DFT (r2SCAN) gives Hf2B3C (Imm2) a density of states within about 0.4 eV of the Fermi level of 0.264 states/eV per atom.
HISS predicts that Al2 C4 Nb1 Ti5 (P3m1) has a density of states within about 0.4 eV of the Fermi level of 0.246 states/eV per atom.
BEEF-vdW predicts that Al1 La2 Pt4 Si3 (C222) has a density of states within about 0.4 eV of the Fermi level of 0.560 states/eV per atom.
DFT-LDA gives the P_N defect in C1 Cr1 N1 Nb1 (P4/mmm) (sublattice concentration 1/8) a density of states within about 0.4 eV of the Fermi level of 0.504 states/eV per atom, a net spin moment of the cell of 0.000 μB and a largest spin moment on one atom of 2.250 μB.